DFT results

## the gas-phase ligand exchange PtCl2(CO)2 + GeH4 → PtHCl(CO)2 + GeH3Cl
PW6B95-D3(BJ)//ωB97X-D3(BJ) results
remark: not checked against measurements
enthalpy change at 298 K from the separated reactants to the singlet activated complex of step 2 of 2: 100.0 kJ mol⁻¹

## the gas-phase reaction Mo(N(CH3)2)4 + cyclo[OSiH2OSiH2] → Mo(OSiH2OSiH2N(CH3)2)(N(CH3)2)3, second reactant: a molecular model of a siloxane ring of two Si; surface modeled: silica
PW6B95-D3(BJ)//ωB97X-D3(BJ) results
remark: not checked against measurements; part of the path wasn't followed, so the barrier may be higher
enthalpy change at 298 K from the separated reactants to the singlet activated complex of step 2 of 2: -73.2 kJ mol⁻¹

## gas-phase oxidative addition RhCp + PH3 → RhH(PH2)Cp
PBE0-D3(BJ)//ωB97X-D3(BJ) results
remark: the same calculation in ωB97M-V missed its lab check on activation energies; one step's saddle wasn't found in DFT
TS enthalpy at 298 K vs. separated reactants (triplet path, step 2 of 2): -129.6 kJ mol⁻¹

## gas-phase oxygen atom transfer (OAT) reaction of CuI with N₂O forming CuOI and N₂
PBE0-D3(BJ)//ωB97X-D3(BJ) results
remark: the same calculation in ωB97M-V missed its lab check on activation energies; a far lower saddle may exist
TS enthalpy at 298 K vs. separated reactants (triplet path, step 2 of 2): 146.4 kJ mol⁻¹

## the gas-phase ligand exchange RuOF4 + Al(CH3)2Cl → RuOClF3 + Al(CH3)2F
ωB97M-V//ωB97X-D3(BJ) results
remark: not checked against measurements
enthalpy change at 298 K from the separated reactants to the singlet activated complex of step 1 of 2: -38.4 kJ mol⁻¹

## gas-phase ligand-exchange reaction WBr₅ + TiCl₄ → WBr₄Cl + TiBrCl₃
PBE0-D3(BJ)//ωB97X-D3(BJ) results
remark: not checked against measurements; strong spin-orbit coupling is left out
H(TS) − H(separated reactants) at 298 K, doublet path, step 1 of 2: -11.3 kJ mol⁻¹

## gas-phase ligand exchange Ir(acac)(cod) + SiH(CH3)3 → IrH(cod) + Si(CH3)3(OC(CH3)(CHC(CH3)(O))), acac: acetylacetonate, cod: 1,5-cyclooctadiene
r²SCAN-D4//ωB97X-D3(BJ) results
remark: not checked against measurements; one step's saddle wasn't found in DFT
enthalpy change at 298 K from the separated reactants to the singlet activated complex of step 2 of 2: 97.2 kJ mol⁻¹

## gas-phase reaction MoH2Cp2 + Si(CH3)(OSiH3)3 → MoH2(CH3)Cp + Si(OSiH3)3(cyclo[CHCHCHCHCH]), second reactant: a molecular model of a methyl; surface modeled: a low-k organosilicate
PBE0-D3(BJ)//ωB97X-D3(BJ) results
remark: not checked against measurements
enthalpy change at 298 K from the separated reactants to the singlet activated complex of step 2 of 2: 283.8 kJ mol⁻¹

## gas-phase ligand-exchange reaction TaBr₅ + BCl₃ → TaBr₄Cl + BBrCl₂
r²SCAN-D4//ωB97X-D3(BJ) results
remark: not checked against measurements
enthalpy change at 298 K from the separated reactants to the singlet activated complex of step 2 of 2: 14.3 kJ mol⁻¹

## the gas-phase protolysis W(OH)3Br2 + H2O → W(OH)4Br + HBr
PBE0-D3(BJ)//ωB97X-D3(BJ) results
remark: the same calculation in ωB97M-V missed its lab check on activation energies; strong spin-orbit coupling is left out
H(TS) − H(separated reactants) at 298 K, doublet path, step 2 of 2: -13.8 kJ mol⁻¹

## the gas-phase ligand exchange Ir(CH2CHCHCH2)Cp + Al(CH3)3 → Ir(CH2CHCHCH2)(CH3) + Al(CH3)2Cp
ωB97M-V//ωB97X-D3(BJ) results
remark: not checked against measurements
enthalpy change at 298 K from the separated reactants to the singlet activated complex of step 1 of 2: 83.2 kJ mol⁻¹

## gas-phase ligand exchange Cu(hfac)(cod) + BH3 → CuH(cod) + BH2OC(CF3)(CHC(CF3)(O)), cod: 1,5-cyclooctadiene, hfac: hexafluoroacetylacetonate
r²SCAN-D4//ωB97X-D3(BJ) results
remark: not checked against measurements
enthalpy change at 298 K from the separated reactants to the singlet activated complex of step 2 of 2: 84.1 kJ mol⁻¹